Simulation summary

V4AuC2S in P-6m2
functional: DFT (PBEsol)
remark: without LO-TO splitting
maximum zone-center phonon frequency (no LO-TO splitting): 706 cm-1

RbKAuAs in P21/m
functional: DFT (PBEsol)
remark: without LO-TO splitting
maximum zone-center phonon frequency (no LO-TO splitting): 212 cm-1

Sr2NF in R-3m, rhombohedral
functional: DFT (PBEsol)
remark: without LO-TO splitting
maximum zone-center phonon frequency (no LO-TO splitting): 426 cm-1

Fe3Ga in Immm, +2% uniaxial strain along [010]
functional: HSE06 hybrid DFT
remark: without LO-TO splitting
maximum zone-center phonon frequency (no LO-TO splitting): 268 cm-1

CoTi3 in Immm, orthorhombic, +3% shear strain between [100] and [001]
functional: MEAM (force field)
remark: doubtful: it relaxed to a cell whose proportions differ from the given one's by over 8%; without LO-TO splitting
maximum zone-center phonon frequency (no LO-TO splitting): 320 cm-1

PtSe2 in Fd-3m, cubic
functional: r2SCAN meta-GGA
remark: without LO-TO splitting
maximum zone-center phonon frequency (no LO-TO splitting): 225 cm-1

cubic diamond (C), +1.2% biaxial strain in the (110) plane
functional: DFT (PBEsol)
remark: without LO-TO splitting
maximum zone-center phonon frequency (no LO-TO splitting): 1300 cm-1
experiment: unstrained C (diamond, Fd-3m): highest zone-centre phonon = 1331 cm⁻¹ (Raman)

Al2Ga5P3Sb4 in R3m, rhombohedral, -3% biaxial strain in the (0001) plane
functional: PET-OMAD-S (machine-learned potential)
remark: without LO-TO splitting
maximum zone-center phonon frequency (no LO-TO splitting): 422 cm-1

AuCs3I2 in I4/mmm, tetragonal
functional: r2SCAN meta-GGA
remark: without LO-TO splitting
maximum zone-center phonon frequency (no LO-TO splitting): 71 cm-1

Sc5Ir in C2/m
functional: PET-MAD-S 1.6 (machine-learned potential)
remark: without LO-TO splitting
maximum zone-center phonon frequency (no LO-TO splitting): 247 cm-1

ordered In0.75Al0.25As in P3m1, trigonal, -0.75% biaxial strain in the (0001) plane
functional: DFT (PBEsol)
remark: without LO-TO splitting
maximum zone-center phonon frequency (no LO-TO splitting): 347 cm-1

Pb3SnSe4 in R-3m, -2% biaxial strain in the (0001) plane
functional: DFT-LDA
remark: without LO-TO splitting
maximum zone-center phonon frequency (no LO-TO splitting): 165 cm-1

CrTi2 in Cmcm, orthorhombic, -1.2% uniaxial strain along [010]
functional: DFT (PBEsol)
remark: without LO-TO splitting
maximum zone-center phonon frequency (no LO-TO splitting): 276 cm-1

Al4InP3As2 in I-4m2, tetragonal
functional: DFT-LDA
remark: without LO-TO splitting
maximum zone-center phonon frequency (no LO-TO splitting): 449 cm-1

ZnPb3S4 in P4/mmm, tetragonal, on the lattice of Pb3SnS4
functional: HSE06 hybrid DFT
remark: without LO-TO splitting
maximum zone-center phonon frequency (no LO-TO splitting): 320 cm-1

BaAu3Si in Pm-3m
functional: DFT (PBEsol)
remark: without LO-TO splitting
maximum zone-center phonon frequency (no LO-TO splitting): 273 cm-1